1. orthorhombic Y2ZrSe5 in Pnma, #62: HSE06 calculated minimum direct energy gap 1.62 eV
2. Li3YSb2 in P-3m1: HSE06 calculated minimum direct energy gap 1.36 eV
3. orthorhombic AcSBr in Pca2_1, #29: HSE06 calculated minimum direct energy gap 4.17 eV
4. CuCoO2 delafossite: HSE06 calculated minimum direct energy gap 3.25 eV